Calculated properties

We ran r2SCAN+rVV10 on perovskite SrHfO$_3$:La,Li (1 La_Sr + 1 Li_Sr per 8 f.u.) (lowest-energy configuration found, zero stress, space group Pm, pseudocubic axes with a ≤ b ≤ c) (remark: not checked against measurements; includes local shifts around the defects) and found that its mean polar displacement of Hf along a is 0.025 Å, its mean polar displacement of Hf along b is 0.040 Å, its mean polar displacement of Hf along c is 0.000 Å and its ionic polarization from formal charges is 10.7 μC/cm².